Simulation summary

Crystal & Space group & Method & Net moment [μB per atom] \\
\hline
Ba4Sc2Ti2O11 & P4/mmm, tetragonal & r2SCAN & 0.00 \\
Ge2NbOF7 & Pc, monoclinic & r2SCAN+rVV10 & 0.00 \\
GeH6C2P2O6 & P6_3, hexagonal & r2SCAN+rVV10 & 0.00 \\
Cu6BC5N2 & P3m1 & r2SCAN+rVV10 & 0.02 \\